Simulation summary

When In3GaO6 [R3, no. 146] (at the lattice parameters of ScIn3O6) is calculated with GGA-PBE, the effective mass of electrons is 0.13 m_0.

We ran GGA-PBEsol on a 2D sheet of W3S4Se2 (in-plane strain: +2.4%, biaxial) and found that its effective mass of electrons is 0.29 m_0.

We ran SevenNet-0+D3(BJ) (machine-learned potential) on Zr2HfBa3O9 [P4/mmm, no. 123] and found that its V/N is 15.0 Å3/atom.

When CrZrN2Cl [F222] is calculated with GGA-PBEsol, the V/N is 14.9 Å3/atom.